| Compound | System | Functional | Remark | ΔE_ads (negative means binding) [eV] |
|---|---|---|---|---|
| bis(1-dimethylamino-2-methyl-2-propoxo)tin adsorbed on bare Cu(111) | molecular adsorption, coverage 0.67 nm⁻² | vdW-DF2 | the same calculation in r2SCAN+rVV10 missed its lab check; partly dissociated, with a bond stretched by over 18% | -0.96 |